Calculated properties

formula, space group, system, theory, result
ordered Cd₀.₈Zn₀.₂Te, "R3m, No. 160", -, Boltzmann equation in the hybrid HSE06, "ratio of coherences' conductivity κ_C to total lattice thermal conductivity at 300 K (Boltzmann equation, HSE06) 2.21 %; κ_ph anisotropy ratio (max/min, 300 K, HSE06-BTE) 1.04; HSE06-BTE phonon thermal conductivity at 300 K, minimised over all directions 4.48 W/(m·K); average phonon broadening relative to mode frequency at 300 K from the BTE with the HSE06 hybrid functional 2.16 %; average lattice thermal conductivity at 300 K from the Boltzmann transport equation (HSE06) 4.60 W/(m·K); average lattice thermal conductivity at 300 K for a grain size of 20 nm (HSE06) 1.19 W/(m·K)"
ordered Hg₀.₅Zn₀.₅Te₀.₇₅S₀.₂₅, "C2, No. 5", -, r2SCAN+rVV10, "κ_L along a at 300 K (BTE, r2SCAN) 0.69 W/(m·K); b-axis lattice thermal conductivity at 300 K from the Boltzmann transport equation with r2SCAN 0.60 W/(m·K); c-axis lattice thermal conductivity at 300 K from the Boltzmann transport equation with r2SCAN 0.79 W/(m·K); mean free path above which phonons carry half of the heat at 300 K (Boltzmann transport, r²SCAN) 10.5 nm; isotopically pure average lattice thermal conductivity at 300 K (r2SCAN, BTE) 0.68 W/(m·K); four-phonon scattering fraction for heat-carrying modes at 300 K from the Boltzmann transport equation with r2SCAN 31.0 %"
Al₂P₄Sr₃, "C2/c, No. 15", -, r2SCAN+rVV10, atomic volume 24.7 Å³ per atom
C₂Hf₂Ti (1 0 1), "C2/m, No. 12", -, r²SCAN, vacuum work function 3.42 eV
Cu₂SSe₂Sn, "Cc, No. 9", temperature: 300, r²SCAN, "four-phonon scattering fraction for heat-carrying modes at 300 K from the Boltzmann transport equation with r2SCAN 12.1 %; mean free path above which phonons carry half of the heat at 300 K (Boltzmann transport, r²SCAN) 139.2 nm"
CoO₆Ta₂, "P4₂/mnm, No. 136", -, "r2SCAN+U, with HSE06's ε∞", wavenumber of the highest vibrational mode at the Brillouin zone center with TO–LO splitting 888 cm⁻¹; static birefringence Δn(0) 0.0019
In₂PdSr (1 3 0), "Cmcm, No. 63", -, r²SCAN, surface energy 0.74 J m⁻²
Au₂BaCd₃, "P6/mmm, No. 191", -, r²SCAN, magnetic moment 0.00 μ_B/atom